Formula & Symmetry & Case & Theory & Remark & Result \\
\hline
hafnium oxide (HfO$_2$) & Pca2$_1$, #29 & fluorine–nitrogen complex (FO–NO), lowest-energy configuration for each charge state & DD-r²SCAN & not checked against measurements & relaxation volume in charge state 0 2.3 Å³; slope of the defect formation energy versus biaxial strain in the (001) plane (tensile positive) for charge state 0 -26 meV/%; slope of defect formation energy vs. axial tensile strain, uniaxial stress in the [100] direction, q = 0 1 meV/% \\
4H-SiC & - & cobalt replacing silicon (CoSi), lowest-energy configuration for each charge state & hybrid DFT (HSE06) & not checked against measurements & relaxation volume for q = -2, E$_F$ at the VBM 5.4 Å³; V$_{rel}$ (q = -2, E$_F$ = CBM) 4.7 Å³; rate of change of the formation energy with equibiaxial tensile strain in (001), charge -2, Fermi level at the top of the valence band -75 meV/%; strain coefficient of the formation energy for uniaxial stress along [100], tension positive, charge state q = -2, E$_F$ = VBM -30 meV/% \\